According to PBEsol + Kubo-Greenwood, structurally amorphous Ni72Al18C10 (melt-quenched, begun with parallel moments, atoms at rest) (remark: this method missed its lab check on glasses; some light atoms bonded to each other; a learned potential made the glass) has a spin-up residual resistivity, up being parallel to the initial moments of 190 μΩ cm and a spin-resolved residual resistivity, spin antiparallel to the initial moments of 190 μΩ cm.